DFT results

crystal & symmetry & theory & remark & energy of mixing from BeZnTe2 and BeZnS2 in the R3m structure [meV/atom] \\
\hline
ZnBeTeS & Cm, No. 8 & hybrid DFT (HSE06) & doubtful: it includes the strain energy of another functional's geometry & 66.08 \\